Computed values

formula & functional & Sc-P distance to the leaving ligand in the reactant [Å] & total Wiberg-Mayer bond order to the leaving ligand & relaxed force constant of the bond that breaks [N/m] & Bader charge on the leaving ligand in the reactant [e] & electronic dissociation energy to unrelaxed fragments [kJ/mol] \\
\hline
gas-phase reaction ScCl3(PMe3) → ScCl3 + PMe3 & PBE0-D3(BJ) & 2.647 & 0.54 & 92 & 0.17 & 181 \\